Computed values

When WPtGe [P4/nmm] is calculated with r2SCAN, the formation energy is 0.04 eV per atom. We ran revTPSS on TaRhP [P-62m] and found that its formation energy is -0.84 eV per atom. We ran HSE06+D3(BJ) on LiSeO$_3$F [C2/m] and found that its formation energy is -1.32 eV per atom. When NaCsTe [F$\bar{4}$3m] is calculated with SevenNet-0 (machine-learned potential), the formation energy is -0.89 eV per atom.